HSE06 gives wurtzite Al0.83Sc0.17N with La on 12.5% of the cation sites (stress-free, one quasi-random Al34Sc8La6N48 cell) a static dielectric tensor component ε_11 = ε_22 at constant strain (3 ∥ c) of 10.98 and a static dielectric constant parallel to c at constant strain, ε_∥^S of 14.46.
PBEsol gives wurtzite AlN doped with 16.7% B on the cation sites ((0001) film, -2% epitaxial strain, one Al40B8N48 SQS supercell) (remark: not checked against measurements) a static dielectric tensor component ε_11 = ε_22 at constant strain (3 ∥ c) of 8.50 and a static dielectric constant parallel to c at constant strain, ε_∥^S of 10.61.